First-principles data

Ca3CdZn2N2As2 (space group Pm) by DFT (PBEsol) → E_form -0.67 eV per atom
SnGe4Si (space group P1), neutral Sn-on-Ge antisite (site 3 of 8), 24-atom cell, from the pure elements by HSE06 hybrid DFT (remark: doubtful: it includes the strain energy of another functional's geometry) → ΔEf 0.15 eV
Ag2Zn4AlGaO8 (space group Amm2) by MACE-MPA-0 (machine-learned potential) → E_form -1.58 eV per atom
Zr2V3Mn (space group R-3m), Ti_Zr defect, 1 in every 8 substituted by PBEsol+DMFT → maximum long-time d-shell magnetic moment in the paramagnetic phase 0.289 μB, largest instantaneous d-shell magnetic moment 1.998 μB
PbVO3Cl(001) slab (space group Pnma), 10.7 Å thin film by TM → EA 5.30 eV
Pt3S2Se2Te2(010) slab (space group Cm), 7.7 Å thin film by SG4 → density of electronic states g(E) within roughly 0.2 eV on either side of the Fermi level 0.408 states/eV per atom
Sc2Pt5Zn (space group Pbam), (100) surface, 5.6 Å film by HSE06 hybrid DFT → work function Φ 3.84 eV
Y4SnPTe2 (space group P2/m), Se substituting for Te (site 1 of 2), 1 in 8 by HSE06 hybrid DFT → density of electronic states g(E) within roughly 0.4 eV on either side of the Fermi level 0.253 states/eV per atom